Relaxed structures from a DFT study of interstitial Ru in GaAl3P4 (P-43m)

They can include metastable forms and reference structures, such as a clean host or a free molecule. Learned potentials proposed many of the starting structures, and made any amorphous part.

A periodic cell (Al36Ga12P48Ru, atomic moments summing to 1.6 μB), relaxed in r2SCAN:
97
Lattice="5.4726 10.9453 5.4726 5.4726 5.4726 -10.9453 -5.4726 10.9453 -5.4726" pbc="T T T"
Al 2.68 16.339 -13.623
P 4.098 12.317 -12.317
P 1.332 15.015 -12.272
Al 2.732 19.146 -10.959
Ga 5.46 10.953 -10.941
Al 2.739 13.667 -10.933
Ga -0.015 16.418 -10.931
Ga 5.465 21.899 -10.932
P 4.114 9.563 -9.578
P 1.37 12.306 -9.569
P -1.372 15.039 -9.568
P 4.107 15.044 -9.58
P 1.372 17.782 -9.578
P 4.102 20.509 -9.582
P 6.841 23.262 -9.569
Al 5.492 8.198 -8.211
Al 2.756 10.944 -8.223
Al 0.001 13.674 -8.201
Al 5.476 13.674 -8.214
Al 2.74 16.41 -8.214
Al 0 19.145 -8.211
Al 5.475 19.147 -8.211
Al 2.731 21.87 -8.211
Al 5.461 24.615 -8.207
P 1.413 9.535 -6.88
P -1.377 12.317 -6.856
P 1.373 15.047 -6.85
P 4.106 6.838 -6.85
P 6.835 9.577 -6.839
P 4.104 12.314 -6.845
P 6.842 15.039 -6.846
P 4.102 17.783 -6.846
P 1.363 20.511 -6.84
P 6.844 20.517 -6.842
P 4.092 23.249 -6.849
Al 2.754 8.191 -5.463
Ga -5.46 10.939 -5.474
Ga 0.075 10.864 -5.545
Ga 5.472 10.946 -5.469
Al -2.792 13.733 -5.539
Al 2.73 13.678 -5.478
Al 8.212 13.675 -5.474
Ga 0.003 16.404 -5.476
Ga 5.476 16.41 -5.478
Al 2.736 19.146 -5.473
Al 8.213 19.146 -5.476
Ga 5.473 21.888 -5.476
Al 2.736 24.618 -5.47
P 1.371 6.842 -4.104
P -1.375 9.554 -4.099
P 4.105 9.574 -4.102
P -4.087 12.306 -4.103
Ru -1.366 12.308 -4.105
P 1.385 12.32 -4.098
P 6.848 12.311 -4.1
P -1.363 15.034 -4.109
P 4.105 15.041 -4.111
P 9.578 15.044 -4.105
P 1.372 17.779 -4.104
P 6.846 17.779 -4.107
P 4.103 20.52 -4.108
Al 5.467 19.14 -2.753
Al 2.738 5.473 -2.745
Al 0.003 8.209 -2.733
Al 2.728 10.935 -2.736
Al 0.068 13.734 -2.679
Al 5.473 13.676 -2.737
Al -2.733 16.392 -2.741
Al 2.752 16.419 -2.742
Al 8.21 16.406 -2.737
Al -0.003 19.142 -2.74
Al 2.736 21.878 -2.728
P 1.334 4.133 -1.397
P 4.103 6.834 -1.374
P 1.375 9.564 -1.363
P -1.375 12.314 -1.383
P 4.099 12.308 -1.376
P 6.841 15.043 -1.367
P -1.377 17.778 -1.377
P 4.106 17.79 -1.372
P 1.365 20.507 -1.375
P 1.4 15.079 -1.335
Al 2.74 8.197 0.002
Ga -0.002 10.942 -0.014
Ga 5.473 10.944 -0.001
Al 2.745 13.669 0.008
Ga 5.473 16.415 0.001
Al 2.733 19.152 -0.001
P 1.375 6.83 1.372
P 4.105 9.571 1.365
P 1.369 12.306 1.367
P 6.847 12.305 1.372
P 4.106 15.041 1.37
Al 2.737 10.935 2.734
Al 5.468 13.668 2.729
Al 2.737 16.412 2.736
P 4.104 12.307 4.1

A periodic cell (Al36Ga12P48Ru, charge -2), relaxed in r2SCAN:
97
Lattice="5.4726 10.9453 5.4726 5.4726 5.4726 -10.9453 -5.4726 10.9453 -5.4726" pbc="T T T"
Al 0.013 13.706 -13.672
P 1.377 15.084 -12.323
P 4.174 17.73 -12.242
Al 2.733 13.708 -10.955
Al 2.737 19.16 -11.032
Al 2.754 8.224 -10.936
Ga 0.009 10.963 -10.944
Ga 0.003 16.431 -10.948
P 4.122 9.578 -9.566
P 1.377 12.33 -9.576
P 4.109 15.039 -9.558
P -1.369 15.056 -9.571
P 1.379 17.811 -9.604
P 4.094 20.524 -9.595
Al 2.755 5.486 -8.197
Al 0.008 8.218 -8.207
Al 5.556 8.215 -8.205
Al 2.751 10.944 -8.213
Al -2.725 10.959 -8.191
Al -0.006 13.682 -8.197
Al 5.474 13.662 -8.207
Al 2.735 16.435 -8.239
Al 5.472 19.172 -8.226
Al 2.744 21.894 -8.224
P 1.384 15.063 -6.866
P 4.107 17.801 -6.856
P 4.121 6.861 -6.848
P 1.374 9.583 -6.842
P 6.77 9.661 -6.773
P -1.375 12.333 -6.824
P 4.085 12.335 -6.834
P 6.841 15.043 -6.841
P 1.371 20.534 -6.85
P 6.846 20.532 -6.842
P 4.101 23.273 -6.846
Al 2.738 2.746 -5.464
Ga 0 5.49 -5.464
Al -2.728 8.233 -5.459
Al 2.748 8.209 -5.478
Ga -0.003 10.958 -5.468
Al 2.709 13.691 -5.466
Al 8.208 13.661 -5.473
Ga 0.031 16.444 -5.514
Ga 5.473 16.424 -5.476
Al 2.747 19.171 -5.477
Ga 5.43 10.972 -5.439
Al -2.733 13.687 -5.392
P -4.178 12.265 -4.179
P -1.303 15.135 -4.177
P 1.369 6.856 -4.096
P -1.377 9.611 -4.096
P 4.077 9.59 -4.087
P 1.342 12.339 -4.093
P 6.829 12.332 -4.086
P 9.556 15.037 -4.101
P 4.095 15.062 -4.102
P 1.386 17.804 -4.116
P 6.849 17.793 -4.102
P 4.111 20.536 -4.106
Al 5.479 8.218 -2.763
Al 0.009 2.751 -2.719
Al -2.733 5.491 -2.733
Al 2.732 5.472 -2.721
Al -0.01 8.236 -2.74
Al -2.737 11.042 -2.737
Al 2.707 10.963 -2.736
Ru -2.731 13.685 -2.737
Al -0.09 13.688 -2.735
Al 5.468 13.698 -2.725
Al -2.737 16.34 -2.735
Al 2.719 16.421 -2.728
Al -0.002 19.134 -2.737
P 1.379 4.105 -1.351
P -1.367 6.859 -1.368
P 4.112 6.863 -1.387
P 1.387 9.567 -1.364
P 4.09 12.329 -1.365
P 1.348 15.051 -1.379
P 6.839 15.063 -1.361
P -1.384 17.775 -1.383
P 4.099 17.801 -1.371
P 1.371 20.509 -1.389
Ga 0.007 5.475 0.007
Al 2.737 8.189 0.002
Ga 0.028 10.91 0.03
Ga 5.468 10.951 0.001
Al 2.718 13.7 -0.001
Ga -0.006 16.424 -0.005
P 1.381 6.831 1.383
P 4.104 9.57 1.369
P 1.383 12.317 1.384
P 6.842 12.32 1.376
P 4.103 15.059 1.373
P 1.369 17.802 1.37
Al 2.737 10.944 2.738
P 4.09 12.319 4.091
Ga 5.447 10.916 5.448

A periodic cell (Al36Ga12P48Ru, charge -1, atomic moments summing to 0.8 μB), relaxed in r2SCAN with forces of up to 0.11 eV/Å left:
97
Lattice="5.4726 10.9453 5.4726 5.4726 5.4726 -10.9453 -5.4726 10.9453 -5.4726" pbc="T T T"
Al 0.016 13.694 -13.674
P 1.387 15.079 -12.328
Al 2.728 13.688 -10.956
Ga 0.002 16.421 -10.952
Al 2.721 19.15 -10.963
Al 2.754 8.216 -10.932
Al -2.733 13.684 -10.938
P 4.128 9.572 -9.561
P 1.367 12.315 -9.582
P 4.1 15.027 -9.563
P -1.369 15.054 -9.576
P 1.363 17.794 -9.586
P 4.098 20.53 -9.578
Al 2.747 5.486 -8.202
Al 0.007 8.212 -8.206
Al 5.547 8.187 -8.215
Al 2.743 10.94 -8.219
Al -2.729 10.958 -8.199
Al 8.207 10.957 -8.208
Al -0.005 13.678 -8.21
Al 5.472 13.668 -8.2
Al 2.74 16.428 -8.227
Al 5.469 19.165 -8.218
Al 2.747 21.897 -8.21
P 1.374 15.057 -6.864
P 4.12 6.858 -6.848
P 1.371 9.581 -6.844
P 6.831 9.664 -6.799
P -1.372 12.331 -6.829
P 4.082 12.327 -6.842
P 6.838 15.049 -6.84
P 4.104 17.796 -6.849
P 1.372 20.53 -6.846
P 6.848 20.519 -6.84
P 4.108 23.272 -6.84
Al -2.728 8.221 -5.458
Al 2.737 8.204 -5.48
Ga -0.005 10.948 -5.472
Ga 5.431 10.966 -5.451
Al 2.722 13.694 -5.473
Al 8.194 13.663 -5.472
Ga 0.019 16.438 -5.513
Ga 5.472 16.422 -5.473
Al 2.742 19.164 -5.476
Ga 5.474 21.889 -5.475
Al -2.74 13.657 -5.402
P -4.225 12.252 -4.229
P 1.364 6.842 -4.107
P -1.379 9.605 -4.089
P 4.08 9.583 -4.099
P 1.362 12.321 -4.111
P 6.831 12.317 -4.088
P 9.551 15.024 -4.095
P -1.327 15.137 -4.11
P 4.099 15.057 -4.102
P 1.383 17.789 -4.114
P 6.846 17.792 -4.103
P 4.106 20.526 -4.099
Al 5.474 8.221 -2.752
Al -2.757 11.032 -2.763
Al -0.016 13.675 -2.751
Al 0 19.135 -2.751
Al 0.014 2.744 -2.719
Al -2.733 5.473 -2.734
Al 2.728 5.467 -2.731
Al -0.009 8.215 -2.745
Al 2.719 10.955 -2.732
Ru -2.724 13.555 -2.733
Al 5.47 13.692 -2.73
Al 2.735 16.423 -2.726
P -1.371 6.848 -1.373
P 4.105 6.854 -1.391
P 1.383 9.556 -1.373
P 4.097 12.323 -1.369
P 1.368 15.057 -1.374
P 6.847 15.054 -1.367
P -1.364 17.796 -1.363
P 4.106 17.799 -1.365
P 1.377 20.497 -1.395
P 1.388 4.099 -1.347
P -1.264 12.337 -1.263
Ga 0.002 5.468 0.001
Al 2.745 8.195 -0.002
Ga 0.03 10.887 0.031
Ga 5.472 10.949 -0.001
Al 2.727 13.691 -0.004
Ga 0.001 16.417 0.001
Ga 5.47 16.416 0.001
P 1.364 6.847 1.364
P 4.105 9.576 1.365
P 1.371 12.319 1.371
P 6.843 12.319 1.374
P 4.105 15.046 1.375
P 1.376 17.793 1.374
Al 2.726 10.943 2.726
P 4.082 12.316 4.082
Ga 5.403 10.858 5.405

A periodic cell (Al36Ga12P48Ru, charge +1, atomic moments summing to 0.8 μB), relaxed in r2SCAN:
97
Lattice="5.4726 10.9453 5.4726 5.4726 5.4726 -10.9453 -5.4726 10.9453 -5.4726" pbc="T T T"
P 1.328 17.781 -15.061
Al 2.733 10.946 -13.68
Al 2.731 21.834 -13.68
Al 2.601 16.362 -13.621
P 1.308 15.005 -12.269
Al 2.732 19.154 -10.986
Ga 5.455 10.97 -10.942
Al 2.732 13.672 -10.926
Ga -0.019 16.422 -10.916
Ga 5.47 21.906 -10.936
P 4.094 9.577 -9.592
P 1.35 12.314 -9.563
P -1.372 15.035 -9.558
P 4.121 15.045 -9.594
P 1.396 17.781 -9.586
P 4.1 20.509 -9.6
Al 5.447 8.21 -8.207
Al -2.743 10.928 -8.177
Al 2.757 10.962 -8.228
Al 0.007 13.688 -8.173
Al 5.497 13.674 -8.222
Al 2.767 16.419 -8.219
Al 0.023 19.136 -8.206
Al 5.472 19.153 -8.221
Al 2.733 21.872 -8.218
Al 5.446 24.603 -8.219
P 1.429 9.528 -6.885
P 4.116 12.319 -6.854
P 1.409 15.04 -6.855
P 9.553 17.787 -6.859
P 4.096 6.826 -6.845
P 6.822 9.562 -6.849
P -1.372 12.315 -6.78
P 6.846 15.044 -6.849
P 4.113 17.793 -6.843
P 1.376 20.511 -6.84
P 6.83 20.528 -6.849
P 4.09 23.245 -6.847
Ga -0.001 5.479 -5.472
Al -2.747 8.249 -5.477
Al 2.761 8.183 -5.452
Ga 0.168 10.887 -5.536
Ga 5.474 10.943 -5.476
Al -2.863 13.734 -5.539
Al 2.779 13.696 -5.479
Al 8.201 13.66 -5.486
Ga 0.031 16.367 -5.491
Ga 5.484 16.417 -5.48
Ga 10.907 16.401 -5.494
Al 2.735 19.143 -5.469
Al 8.197 19.156 -5.487
Ga 5.463 21.886 -5.471
Al 2.738 24.617 -5.468
P 1.354 6.859 -4.095
P 4.125 9.561 -4.102
P -1.375 9.658 -4.095
Ru -1.367 12.313 -4.108
P 1.45 12.319 -4.085
P 6.841 12.302 -4.108
P -1.36 14.957 -4.111
P 9.561 15.033 -4.113
P 4.128 15.055 -4.097
P 1.362 17.767 -4.105
P 6.851 17.783 -4.108
P 4.098 20.521 -4.09
Al 5.467 19.135 -2.754
Al 2.735 5.481 -2.747
Al 0.005 8.248 -2.724
Al 2.788 10.924 -2.715
Al 0.136 13.728 -2.679
Al 5.491 13.678 -2.732
Al 2.763 16.433 -2.742
Al 8.201 16.399 -2.738
Al -0.009 19.133 -2.745
P -1.366 12.308 -1.451
P 1.31 4.143 -1.414
P 4.122 6.811 -1.369
P -1.379 6.865 -1.38
P 1.404 9.565 -1.37
P 4.13 12.314 -1.36
P 6.842 15.048 -1.354
P -1.379 17.762 -1.39
P 4.101 17.812 -1.356
P 1.343 20.515 -1.375
P 1.424 15.088 -1.326
Al 2.764 8.187 -0.001
Ga 0.021 10.927 -0.038
Ga 5.49 10.934 0.009
Al 2.763 13.665 0.016
P 1.397 6.821 1.364
P 4.111 9.567 1.364
P 1.36 12.31 1.353
P 6.858 12.307 1.384
P 4.103 15.059 1.368
P 1.383 17.803 1.369
Al 2.729 10.93 2.717
Al 5.45 13.664 2.714

A periodic cell (Al18Ga6P24Ru, atomic moments summing to 1.5 μB), relaxed in r2SCAN:
49
Lattice="-5.4726 -5.4726 5.4726 -5.4726 5.4726 5.4726 -5.4726 0 -10.9453" pbc="T T T"
Al -8.204 -0.021 -8.2
P -9.566 -1.377 -6.82
P -6.828 1.341 -6.838
P -9.529 4.053 -6.842
Al -8.211 -2.761 -5.462
Ga -5.495 -0.093 -5.513
Ga -10.936 -0.017 -5.459
Al -8.18 2.7 -5.455
Ga -10.869 5.376 -5.425
P -4.125 1.294 -4.159
P -9.556 -4.13 -4.08
P -12.295 -1.385 -4.086
P -6.845 -1.402 -4.084
P -9.561 1.344 -4.092
P -12.305 4.069 -4.08
Al -5.468 2.68 -2.77
Al -10.93 -2.757 -2.721
Al -13.672 -0.017 -2.73
Al -8.2 -0.017 -2.718
Al -2.732 0.005 -2.709
Al -10.934 2.694 -2.726
P -9.578 -1.378 -1.356
P -4.074 -1.392 -1.373
P -12.313 1.349 -1.354
P -6.828 1.352 -1.361
P -9.552 4.059 -1.381
P -6.853 -4.092 -1.346
Al -8.23 -2.728 0.025
Ga -10.94 -0.014 0.011
Ga -5.41 0 -0.04
Al -8.194 2.716 0.012
P -6.79 -1.346 1.339
P -12.302 -1.385 1.379
P -9.575 1.363 1.373
P -4.087 1.35 1.379
P -6.852 4.085 1.403
Al -8.165 0.026 2.713
Al -5.457 2.719 2.745
Al -5.475 -2.73 2.78
Al -13.658 -0.018 2.759
Al -10.933 2.719 2.753
Ru -8.373 -2.588 2.934
P -6.819 1.362 4.12
P -6.756 -4.183 4.159
P -9.649 -1.27 4.201
Al -8.145 -2.793 5.497
Al -8.197 2.717 5.481
Ga -11.02 0.061 5.572
P -9.568 1.38 6.877

A periodic cell (Al18Ga6P24Ru, charge +1, atomic moments summing to 0.8 μB), relaxed in r2SCAN:
49
Lattice="-5.4726 -5.4726 5.4726 -5.4726 5.4726 5.4726 -5.4726 0 -10.9453" pbc="T T T"
P -6.841 -1.366 -9.547
P -6.846 1.383 -6.85
Al -8.301 -2.598 -5.516
Ga -5.482 0.044 -5.461
Al -8.236 2.715 -5.469
Ga -10.931 5.458 -5.465
P -9.528 -4.099 -4.102
P -12.328 -1.351 -4.077
P -6.849 -1.327 -4.095
P -9.621 1.386 -4.082
Al -10.945 -2.738 -2.747
Al -5.396 -2.6 -2.678
Al -13.716 -0.003 -2.694
Al -2.707 0.034 -2.733
Al -8.209 0.052 -2.74
Al -10.976 2.737 -2.686
Al -5.463 2.719 -2.721
P -9.538 -1.389 -1.417
P -4.06 -1.296 -1.318
P -12.361 1.385 -1.277
P -6.855 1.389 -1.343
P -9.628 4.084 -1.31
Al -8.195 -2.743 -0.032
Ga -10.887 -0.137 -0.039
Ga -5.49 0.026 0.024
Al -8.23 2.744 0.024
P -9.555 -4.089 1.363
P -12.337 -1.418 1.39
P -6.861 -1.366 1.356
Ru -12.324 1.387 1.378
P -9.626 1.383 1.392
P -4.115 1.393 1.375
P -6.849 4.122 1.361
Al -5.495 -2.73 2.726
Al -8.241 -0.01 2.742
Al -2.743 0.028 2.726
Al -5.491 2.748 2.735
Al -13.75 -0.106 2.795
P -12.291 1.375 4.019
P -6.822 -4.088 4.131
P -9.573 -1.386 4.103
P -4.17 -1.298 4.068
P -6.876 1.384 4.092
P -4.118 4.087 4.119
Ga -10.924 -0.015 5.444
Al -8.208 -2.728 5.49
Ga -5.523 0.032 5.485
Al -8.203 2.747 5.492
P -9.584 1.375 6.842

A periodic cell (Al18Ga6P24Ru, charge +2), relaxed in HSE06:
49
Lattice="-5.4726 -5.4726 5.4726 -5.4726 5.4726 5.4726 -5.4726 0 -10.9453" pbc="T T T"
P -6.827 -1.348 -9.54
P -6.848 1.388 -6.81
Al -8.344 -2.612 -5.566
Al -8.237 2.773 -5.469
Ga -10.922 5.451 -5.48
Ga -5.491 0.007 -5.445
P -9.502 -4.1 -4.096
P -12.313 -1.351 -4.072
P -6.856 -1.447 -4.089
P -9.587 1.386 -4.087
Al -10.951 -2.746 -2.737
Al -8.208 0.013 -2.749
Al -2.714 0.048 -2.73
Al -10.97 2.727 -2.707
Al -5.366 -2.612 -2.614
P -9.522 -1.418 -1.426
P -6.863 1.389 -1.375
P -4.043 -1.277 -1.29
P -12.365 1.386 -1.279
P -9.647 4.06 -1.298
Ga -10.853 -0.105 -0.108
Al -8.207 -2.751 -0.004
Ga -5.497 0.045 0.029
Al -8.231 2.734 0.019
P -9.595 -4.086 1.378
P -6.882 -1.351 1.357
P -12.337 -1.281 1.388
Ru -12.332 1.388 1.386
P -9.67 1.384 1.39
P -4.113 1.4 1.382
P -6.869 4.122 1.36
Al -5.513 -2.727 2.719
Al -2.737 0.043 2.735
Al -5.506 2.743 2.729
Al -10.947 -2.698 2.757
Al -8.256 -0.009 2.754
Al -13.787 -0.082 2.856
P -4.19 -1.281 4.048
P -12.294 1.376 4.032
P -6.82 -4.086 4.138
P -9.569 -1.384 4.121
P -6.89 1.39 4.091
P -4.125 4.088 4.097
Al -8.199 -2.729 5.501
Ga -10.919 -0.021 5.467
Ga -5.524 0.048 5.486
Al -8.194 2.749 5.511
P -9.587 1.383 6.853
Al -8.247 -0.01 8.237

A periodic cell (Al18Ga6P24Ru, charge +1, net moment 1 μB), relaxed in HSE06:
49
Lattice="-5.4726 -5.4726 5.4726 -5.4726 5.4726 5.4726 -5.4726 0 -10.9453" pbc="T T T"
P -6.856 -1.371 -9.53
P -6.879 1.384 -6.789
Al -8.368 -2.66 -5.514
Ga -5.503 -0.01 -5.445
Al -8.245 2.785 -5.446
P -9.632 -4.096 -4.082
P -6.86 -1.444 -4.086
P -9.591 1.393 -4.065
Al -2.726 0.041 -2.752
Al -11.016 -2.74 -2.727
Al -5.339 -2.663 -2.674
Al -13.726 0.008 -2.679
Al -8.204 0 -2.745
Al -10.979 2.728 -2.679
P -9.552 -1.417 -1.425
P -6.831 1.383 -1.4
P -4.049 -1.3 -1.32
P -12.364 1.386 -1.269
P -9.622 4.065 -1.299
Ga -10.809 -0.06 -0.053
Al -8.2 -2.75 -0.029
Ga -5.484 0.033 0.012
Ga -0.042 -0.005 0.013
Al -8.166 2.741 0.003
P -6.852 -1.373 1.346
P -9.592 -4.085 1.356
P -12.336 -1.288 1.389
Ru -12.329 1.381 1.383
P -9.525 1.387 1.379
P -4.114 1.393 1.382
P -6.833 4.14 1.355
Al -10.936 -2.689 2.732
Al -5.501 -2.735 2.724
Al -8.186 -0.003 2.744
Al -2.749 0.032 2.749
Al -5.494 2.752 2.737
Al -13.817 -0.046 2.809
P -12.3 1.38 4.02
P -6.854 -4.083 4.114
P -9.551 -1.365 4.097
P -4.185 -1.3 4.074
P -6.857 1.392 4.115
P -4.147 4.108 4.126
Ga -10.919 0 5.436
Al -8.213 -2.722 5.494
Ga -5.511 0.043 5.511
Al -8.206 2.742 5.507
P -6.88 -1.332 6.877
P -9.587 1.374 6.851

A periodic cell (Al18Ga6P24Ru, net moment 2 μB), relaxed in HSE06:
49
Lattice="-5.4726 -5.4726 5.4726 -5.4726 5.4726 5.4726 -5.4726 0 -10.9453" pbc="T T T"
P -6.842 1.373 -6.848
Al -8.271 -2.674 -5.542
Ga -5.489 0.005 -5.457
Al -8.21 2.73 -5.471
P -9.561 -4.112 -4.109
P -6.845 -1.378 -4.1
P -9.587 1.372 -4.105
P -12.307 4.102 -4.104
Al -10.949 -2.758 -2.763
Al -8.192 0.015 -2.757
Al -5.405 -2.676 -2.673
Al -2.718 0.01 -2.748
Al -10.961 2.722 -2.731
Al -5.471 2.73 -2.738
P -9.532 -1.415 -1.423
P -12.332 1.368 -1.376
P -6.842 1.372 -1.364
P -4.067 -1.324 -1.329
P -9.614 4.064 -1.325
Ga -10.873 -0.091 -0.076
Al -8.191 -2.757 -0.003
Ga -16.406 -0.004 -0.005
Ga -5.485 0.015 0.019
Al -8.207 2.721 0.02
P -9.568 -4.103 1.369
P -12.326 -1.392 1.38
P -6.85 -1.372 1.37
Ru -12.315 1.365 1.369
P -9.573 1.368 1.383
P -4.103 1.381 1.372
P -6.834 4.102 1.365
Al -5.482 -2.744 2.72
Al -8.217 -0.002 2.74
Al -2.724 0.014 2.719
Al -5.478 2.736 2.74
Al -13.743 -0.074 2.798
P -6.836 -4.103 4.1
P -9.572 -1.381 4.098
P -4.14 -1.326 4.06
P -12.309 1.361 4.091
P -6.85 1.371 4.106
P -4.103 4.091 4.104
Al -8.206 -2.739 5.468
Ga -10.938 -0.007 5.458
Ga -5.493 0.008 5.483
Al -8.201 2.731 5.488
P -6.853 -1.373 6.845
P -9.577 1.363 6.84
Al -8.218 -0.004 8.216

A periodic cell (Al18Ga6P24Ru, charge -1, net moment 1 μB), relaxed in HSE06 with forces of up to 0.12 eV/Å left:
49
Lattice="-5.4726 -5.4726 5.4726 -5.4726 5.4726 5.4726 -5.4726 0 -10.9453" pbc="T T T"
Al -8.208 0.006 -8.199
P -6.836 1.388 -6.852
P -9.573 -1.366 -6.838
Ga -10.946 -0.004 -5.468
Ga -5.444 0.027 -5.505
Al -8.196 2.738 -5.461
Al -8.217 -2.743 -5.444
P -9.686 -4.123 -4.223
P -12.306 -1.369 -4.088
P -6.827 -1.297 -4.134
P -9.584 1.382 -4.109
Al -2.756 0.01 -2.75
Ru -8.207 -2.857 -2.742
Al -10.904 -2.746 -2.74
Al -5.523 -2.748 -2.73
Al -13.666 0.009 -2.724
Al -8.209 0.017 -2.736
Al -10.939 2.741 -2.728
Al -5.482 2.74 -2.745
P -4.115 -1.369 -1.386
P -12.319 1.39 -1.359
P -6.836 1.383 -1.362
P -9.555 4.132 -1.398
P -9.601 -1.293 -1.346
Al -8.202 -2.741 -0.039
Ga -10.978 0.029 0.038
Ga -5.475 -0.006 -0.006
Al -8.226 2.741 -0.014
P -9.571 -4.079 1.357
P -6.85 -1.367 1.363
P -12.341 -1.344 1.398
P -9.586 1.394 1.382
P -4.095 1.363 1.36
P -6.858 4.069 1.395
Al -5.475 -2.73 2.735
Al -8.215 0.007 2.725
Al -13.68 0.094 2.736
Al -5.473 2.704 2.737
P -6.843 -4.117 4.087
P -9.545 -1.403 4.094
P -6.853 1.363 4.111
P -4.089 4.07 4.079
P -12.207 1.341 4.224
Ga -5.516 5.383 5.431
Al -8.179 -2.748 5.479
Ga -10.903 -0.093 5.517
Al -8.242 2.725 5.465
P -9.577 1.356 6.857
P -6.876 4.07 6.85

A periodic cell (Al18Ga6P24Ru, charge -2), relaxed in HSE06:
49
Lattice="-5.4726 -5.4726 5.4726 -5.4726 5.4726 5.4726 -5.4726 0 -10.9453" pbc="T T T"
Al -8.198 -0.001 -8.191
P -6.823 1.404 -6.875
P -9.572 -1.372 -6.829
Ga -10.937 -0.001 -5.461
Ga -5.438 0.04 -5.522
Al -8.191 2.726 -5.462
Al -8.22 -2.724 -5.388
P -9.649 -4.17 -4.182
P -6.777 -1.295 -4.176
P -12.296 -1.374 -4.091
P -9.566 1.362 -4.093
Al -2.768 0.003 -2.762
Al -5.483 2.726 -2.75
Al -10.85 -2.723 -2.746
Ru -8.201 -2.742 -2.737
Al -5.571 -2.726 -2.728
Al -8.21 -0.078 -2.736
Al -13.653 0.002 -2.712
Al -10.937 2.727 -2.722
P -4.124 -1.374 -1.384
P -6.854 1.362 -1.38
P -9.555 4.119 -1.398
P -9.646 -1.292 -1.3
P -12.337 1.403 -1.343
Al -8.2 -2.72 -0.087
Ga -5.483 -0.001 -0.013
Al -8.231 2.728 -0.014
Ga -10.988 0.042 0.054
P -9.556 -4.069 1.341
P -12.342 -1.358 1.399
P -6.848 -1.372 1.355
P -9.597 1.404 1.402
P -4.093 1.357 1.363
P -6.855 4.068 1.388
Al -5.473 -2.726 2.735
Al -8.223 0 2.719
Al -13.683 0.082 2.735
Al -5.475 2.705 2.736
P -6.856 -4.115 4.073
P -9.554 -1.402 4.099
P -6.855 1.358 4.109
P -4.094 4.068 4.083
P -12.247 1.3 4.183
Ga -5.504 5.42 5.438
Al -8.181 -2.745 5.477
Ga -10.92 -0.053 5.505
Al -8.24 2.728 5.467
P -6.867 4.069 6.847
P -9.564 1.356 6.869

A periodic cell (Al18Ga6P24Ru, charge +4), relaxed in HSE06 with forces of up to 0.10 eV/Å left:
49
Lattice="-5.4726 -5.4726 5.4726 -5.4726 5.4726 5.4726 -5.4726 0 -10.9453" pbc="T T T"
P -6.833 -1.352 -9.544
P -6.847 1.377 -6.82
Al -8.333 -2.574 -5.567
Ga -5.476 0.022 -5.452
Al -8.247 2.768 -5.489
Ga -10.926 5.443 -5.479
P -9.473 -4.085 -4.098
P -6.846 -1.434 -4.092
P -12.315 -1.337 -4.081
P -9.598 1.385 -4.09
Al -8.215 0.032 -2.752
Al -10.964 -2.726 -2.741
Al -2.706 0.069 -2.72
Al -10.981 2.729 -2.716
Al -5.391 -2.562 -2.586
P -9.49 -1.438 -1.437
P -6.863 1.383 -1.367
P -4.008 -1.261 -1.267
P -12.373 1.356 -1.261
P -9.663 4.046 -1.297
Ga -10.856 -0.144 -0.116
Al -8.201 -2.752 0.02
Ga -5.51 0.04 0.032
Al -8.232 2.752 0.025
P -9.594 -4.086 1.384
P -12.329 -1.305 1.372
P -6.876 -1.347 1.358
Ru -12.315 1.357 1.384
P -9.695 1.393 1.394
P -4.112 1.408 1.379
P -6.877 4.138 1.367
Al -5.515 -2.732 2.727
Al -2.731 0.039 2.726
Al -5.519 2.743 2.716
Al -10.944 -2.698 2.777
Al -8.265 -0.02 2.755
Al -13.786 -0.11 2.856
P -4.202 -1.275 4.033
P -12.279 1.363 4.018
P -9.568 -1.383 4.127
P -6.895 1.391 4.074
P -4.137 4.086 4.099
P -6.81 -4.076 4.159
Al -8.188 -2.726 5.503
Ga -10.91 -0.042 5.482
Ga -5.521 0.057 5.472
Al -8.189 2.728 5.507
P -9.595 1.393 6.854
Al -8.262 -0.024 8.224

A periodic cell (Al18Ga6P24Ru, charge +3, net moment 1 μB), relaxed in HSE06:
49
Lattice="-5.4726 -5.4726 5.4726 -5.4726 5.4726 5.4726 -5.4726 0 -10.9453" pbc="T T T"
P -6.83 -1.352 -9.536
P -6.847 1.388 -6.814
Al -8.355 -2.576 -5.557
Ga -5.478 0.025 -5.455
Al -8.251 2.769 -5.481
Ga -10.934 5.437 -5.481
P -9.479 -4.099 -4.094
P -6.846 -1.434 -4.095
P -12.313 -1.342 -4.076
P -9.595 1.386 -4.091
Al -8.209 0.032 -2.753
Al -10.965 -2.738 -2.742
Al -2.707 0.056 -2.721
Al -10.97 2.733 -2.708
Al -5.378 -2.569 -2.595
P -9.501 -1.431 -1.448
P -6.869 1.388 -1.368
P -4.026 -1.27 -1.275
P -12.364 1.377 -1.259
P -9.651 4.054 -1.29
Ga -10.857 -0.152 -0.125
Al -8.207 -2.747 0.008
Ga -5.499 0.048 0.033
Al -8.23 2.742 0.028
P -9.591 -4.086 1.385
P -6.878 -1.351 1.354
P -12.327 -1.295 1.378
Ru -12.318 1.38 1.377
P -9.702 1.373 1.384
P -4.114 1.403 1.382
P -6.873 4.129 1.367
Al -5.514 -2.73 2.719
Al -2.737 0.048 2.727
Al -5.513 2.74 2.724
Al -10.939 -2.703 2.773
Al -8.258 -0.022 2.753
Al -13.783 -0.105 2.859
P -4.192 -1.275 4.032
P -12.288 1.379 4.019
P -6.812 -4.078 4.15
P -9.566 -1.385 4.126
P -6.896 1.387 4.08
P -4.134 4.088 4.096
Al -8.197 -2.73 5.507
Ga -10.912 -0.036 5.477
Ga -5.526 0.047 5.478
Al -8.188 2.739 5.513
P -9.588 1.385 6.853
Al -8.257 -0.019 8.235
